crystal & space group & functional & result \\
\hline
LiPd & P-6m2, no. 187 & r²SCAN & calculated density 6.86 g/cc; cohesive energy 3.25 eV/atom; DOS(EF) 0.27 per eV per atom \\
CsPb2Ta3O10 & P4/mmm & r²SCAN & DOS effective mass of electrons mde 0.89 m0; effective electron mass mn* in the direction of lowest mass 0.31 m0; vertical energy gap from the conduction band edge to the next band up 0.23 eV; valence-band DOS effective mass 1.79 m0; smallest principal effective mass of holes 0.53 m0; splitting between the top two valence bands at the VBM 0.17 eV \\
CdBr2F8 & P4/mcc, no. 124 & r²SCAN+rVV10 & average volume per atom 16.1 Å³ per atom \\
ZrCu2Hg & Fm-3m, no. 225 & r²SCAN, for the best-conducting or the mean polarisation & Epl of the lowest plasmon mode (best-conducting or average polarization) 12.53 eV \\
InTe & P-3m1, no. 164 & r²SCAN+rVV10 with independent particles and HSE06's gap, at long wavelengths & independent-particle birefringence Δn in the long-wavelength limit 0.198; index of refraction n(λ → ∞) at the independent-particle level 3.05 \\
antiperovskite Ti3TlC & - & r²SCAN & maximum local moment m_max 0.27 μB; μ_0M_s 0.00 T; unsigned degree of spin polarisation at EF 0.0 %; lowest energy among non-FM spin configurations, referenced to FM -6 meV per magnetic atom \\
KTlSe & P4/nmm, no. 129 & a learned potential, on a structure that the potential relaxed and DFT didn't & mean atomic volume of the structure optimised with a machine-learned potential and not with DFT 31.86 Å³ per atom; E_f (MLIP energy and geometry, not DFT-relaxed) -0.736 eV/atom; machine-learned force field energy above the hull of competing phases (MLFF-optimised geometry, not optimised by DFT) 86 meV/atom \\
KLuZn2Ge2 & P-3m1, no. 164 & r²SCAN & calculated density 5.88 g/cc; decomposition energy (negative if stable) 7 meV/atom; cohesive energy 3.08 eV/atom; DOS(EF) 0.18 per eV per atom \\
ScHI2 & Immm, no. 71 & r²SCAN+rVV10 & formation energy from the elements -1.05 eV/atom \\
RePdP6 & C2/m, no. 12 & r²SCAN & formation energy from the elements -0.30 eV/atom \\
BeHCl & P212121 & r²SCAN & calculated density 1.80 g/cc; cohesive energy 3.33 eV/atom \\
Pt4CdInSi & P4/mmm, no. 123 & GGA-PBEsol & magnetization M 0.00 Bohr magnetons per atom \\
Pd3Tl2Se2 & R-3m, no. 166 & r²SCAN & plasma energy ħω_p (r2SCAN) 3.01 eV; ρ(300 K) for 8 nm × 8 nm wire from r2SCAN 104.0 μΩ-cm; Ziman resistivity ρe-ph at T = 77 K (r²SCAN) 17.38 μΩ-cm; r2SCAN relative temperature coefficient of the electron-phonon resistivity, d(ln ρ)/dT, at 300 K 0.34 % per K; r2SCAN Drude scattering time τ at 300 K 6.8 fs; ratio of the largest to the smallest principal resistivity 1.05 \\
TlBa2Ta3O10 & P4/mmm, no. 123 & r²SCAN & magnetization M 0.00 Bohr magnetons per atom \\
InCl & Cmcm, no. 63 & r²SCAN & mh* along the heaviest direction 1.74 m0; splitting between the top two valence bands at the VBM 1.80 eV; minimum CB to CB+1 separation ΔE_min around the CBM 1.14 eV; smallest separation ΔE_min to the next band for near-edge hole states 1.64 eV; limited conduction-band density-of-states mass md from r²SCAN 0.50 m0 \\
Li3Pd4Pb & I4/mmm, no. 139 & r²SCAN & intrinsic resistivity at 300 K 10.2 μΩ-cm \\